When triclinic GdIn3Ga8ClF35 [P1] is calculated with r2SCAN meta-GGA, the ΔEf is -2.92 eV/atom. We ran r2SCAN meta-GGA on the (0001) surface of trigonal KSc3Zr2S6 [P-3m1] and found that its specific surface energy is 0.59 J/m^2. We ran r2SCAN meta-GGA on tetragonal Cd2NbSbO7 [P4122] and found that its calculated density is 6.59 g/cm^3, its energy relative to competing phases is 0 meV per atom and its cohesive energy (E_coh) is 4.75 eV/atom. We ran r2SCAN meta-GGA on trigonal TaGeSi [P3212] and found that its volume is 15.2 A^3/atom. When Pb2Mn3O8 [R-3m] is calculated with r2SCAN+U+rVV10, the largest site-resolved magnetic moment is 2.65 μ_B, the magnetization is 0.60 T and the min(E_non-FM) − EFM is 2 meV per magnetic atom. We ran r2SCAN meta-GGA on Sc9Co4Ga2Ge [P4/mmm] and found that its ΔEf is -0.44 eV/atom. We ran r2SCAN meta-GGA on cubic PdBi3 [Im-3] and found that its calculated density is 10.09 g/cm^3, its energy relative to competing phases is 26 meV per atom, its cohesive energy (E_coh) is 2.87 eV/atom and its N(EF) is 0.50 per eV per atom. When VW6O12 [R-3] is calculated with HSE06 hybrid DFT, the calculated direct gap Eg^dir is 1.03 eV. We ran r2SCAN+rVV10 on monoclinic InAlSe2 [C2/c] and found that its volume is 26.2 A^3/atom. When monoclinic CaLa8Ru27Si17C [Cm] is calculated with r2SCAN meta-GGA, the ΔEf is -0.63 eV/atom. We ran r2SCAN+rVV10 on the (001) surface of tetragonal Ca4SnSe5 [I4/m] and found that its ionization potential is 4.69 eV. We ran HSE06 hybrid DFT on In2Mo3O12 [Pbcn] and found that its magnetization M is 0.00 μ_B/atom.